Task: estimate the r²SCAN+rVV10 result for rhombohedral Li17Mg5Pd7Ge7Te4 in #160.
Answer: width of the transparency window above the lowest plasmon 0.35 eV, bandwidth of hyperbolic dispersion 0.00 eV, CIELAB chroma 46, CIELAB L* 41, a* (CIE 1976 L*a*b*) 42 and b* value -19

Task: estimate the r²SCANh result for tetragonal Pb2TiO4 in #135.
Answer: average volume per atom 16 A^3/atom

Task: estimate the perturbation theory (r²SCAN) result for orthorhombic Y3InSe6 in #36.
Answer: high-frequency dielectric constant ε∞ used in the AMSET calculation 7.1

Q: What does phonons alone in r²SCAN, at 300 K give for rhombohedral HfTi3OsIr3Sb4 in #160?
A: The electron mean free path at 300 K is 3.8 nm.

Task: estimate the r²SCAN+rVV10 result for AgMg2InS4 in Cmmm.
Answer: ΔEf -1.1 eV/atom

Task: estimate the r2SCAN meta-GGA result for orthorhombic Na2AlNbO5 in #46.
Answer: calculated band-gap energy 3.1 eV

Q: What does r²SCAN+U give for rhombohedral Y4Ni3ZrO14 in #166?
A: The ΔEf is -2.6 eV/atom.

Q: What does HSE06 hybrid DFT give for monoclinic PbTi3O7 in #11?
A: The calculated band-gap energy is 3.6 eV.

Q: What does r²SCAN+U give for rhombohedral Na2MgMnF6 in #146 (remark: the magnetic order is undecided)?
A: The maximum local moment m_max is 4.24 Bohr magnetons, the Js is 0.48 T and the energy by which FM order is favored over the best competing order is 0.0 meV per magnetic atom.

Q: What does r2SCAN meta-GGA give for cubic Pr2Ni2O7 in #227?
A: The volumetric mass density is 6.48 g/cm³ and the energy above the convex hull of competing phases is 180 meV/atom.

Task: estimate the r2SCAN meta-GGA result for TaVNiB2 in Imm2.
Answer: average volume per atom 10 A^3/atom

Task: estimate the r²SCAN+rVV10 result for HfOS in P213 (temperature: 300).
Answer: r2SCAN-BTE phonon thermal conductivity at 300 K, maximised over all directions 9.63 W/m-K, Tr(κL)/3 of the isotopically pure material at 300 K (BTE, r2SCAN functional) 9.73 W/m-K, relative weight of four-phonon processes in the scattering of heat-conducting phonons at 300 K (r2SCAN Boltzmann transport) 2.5 %, MFP below which phonons contribute 50% of κ_lat at 300 K (r²SCAN, BTE) 56.2 nm, r2SCAN-BTE κl ∥ a at 300 K 9.63 W/m-K and phonon thermal conductivity along b at 300 K from r²SCAN Boltzmann transport calculations 9.63 W/m-K

Task: estimate the HSE06 hybrid DFT result for monoclinic Cu2TiSe3 in #12.
Answer: average volume per atom 20 A^3/atom

Q: What does r2SCAN meta-GGA give for pyrochlore yttrium zirconate?
A: The ΔEf is -3.8 eV/atom.
As measured, Y2Zr2O7 (Fm-3m) has a formation enthalpy of -3.8838 eV/atom (298 K).

Q: What does HSE06 hybrid DFT give for monoclinic GaVO4 (gallium vanadate) in #14?
A: The calculated smallest valence-to-conduction band separation at the same k-point is 5.07 eV.

Q: What does r²SCAN+U give for monoclinic K2Ti3O7 in #11?
A: The K0 is 98 GPa.

Task: estimate the r²SCAN+rVV10 result for monoclinic Nb3O5F4 in #12.
Answer: average volume per atom 15 A^3/atom

Task: estimate the r²SCAN+rVV10 result for monoclinic KFeAlH6 in #12.
Answer: volumetric mass density 2.01 g/cm³, energy above the convex hull of competing phases 20 meV/atom and E_coh 2.83 eV/atom

Q: What does Boltzmann equation in r²SCAN+U give for rhombohedral ScMo(BO3)2 in #148 (temperature: 300) (remark: without scattering by spins)?
A: The mean phonon thermal conductivity κph at 300 K calculated using r2SCAN with a Hubbard U correction is 22.8 W/m-K, the minimum over directions of the lattice thermal conductivity κl at 300 K from Boltzmann transport using r2SCAN with a Hubbard U correction is 19.07 W/m-K and the r2SCAN+U Boltzmann-transport phonon thermal conductivity anisotropy factor (highest/lowest direction) at T = 300 K is 1.29.

Task: estimate the r²SCAN+U result for monoclinic Lu9Cr3Sb4O28 in #3 (remark: the magnetic order is undecided).
Answer: magnetic moment 0.2 Bohr magnetons per atom

Task: estimate the r²SCAN with the gap of HSE06, with independent particles result for orthorhombic BiAuO2 in #19.
Answer: 248 nm k value of the film 1.63 and film refractive index at 248 nm 2.84

Q: What does the Bethe-Salpeter equation (on r²SCAN's bands) give for rhombohedral Cs2CaP2O6 in #166?
A: The S1 exciton binding energy (BSE) is 1.451 eV, the splitting between the lowest singlet and the lowest bright exciton is 0.000 meV, the splitting between the lowest singlet and the first non-dark singlet is 0.000 meV, the total oscillator strength density of the lowest-lying bright exciton is 0.28 per nm³, the first bright exciton's oscillator strength in its most strongly absorbed polarisation is 0.4 per nm³ and the singlet–triplet energy gap ΔEST is 744.6 meV.

Task: estimate the r²SCAN+rVV10 result for rucklidgeite (PbBi2Te4) in #166.
Answer: shear modulus 22 GPa and elastic modulus (E) 53 GPa

Task: estimate the r²SCAN+U result for monoclinic NaCa2Ni2V2O8(AsO4) in #14.
Answer: K0 93 GPa

Task: estimate the DFT (PBEsol) result for the (114) surface of ScCoGa2Al11 in P4mm (no spin).
Answer: surface energy 1.2 J/m²

Task: estimate the r2SCAN meta-GGA result for the perovskite MnVO3(010) surface.
Answer: surface energy 1.0 J/m²

Q: What does r2SCAN meta-GGA give for the (111) surface of Cs3Al3Ti4SiO16 in P-42m (remark: may be polar)?
A: The surface energy is 1.0 J/m².

Task: estimate the r2SCAN meta-GGA result for tetragonal CsCo2As2 in #139.
Answer: average volume per atom 21 A^3/atom

Q: What does r2SCAN meta-GGA give for NiO2 in Pnma?
A: The average volume per atom is 9 A^3/atom.

Q: What does r²SCAN+rVV10 give for the (001) surface of ZnIn22SnO32 in P-42m?
A: The surface energy is 0.8 J/m².

Task: estimate the perturbation theory (r²SCAN) result for orthorhombic NaAlAs4 in #62 (temperature: 600, bands: hse06, carriers: electrons, doping: 19).
Answer: high-frequency dielectric constant ε∞ used in the AMSET calculation 10.4

Q: What does r²SCAN+rVV10 give for Ti5Ru5Sb in P3m1?
A: The ΔEf is -0.7 eV/atom.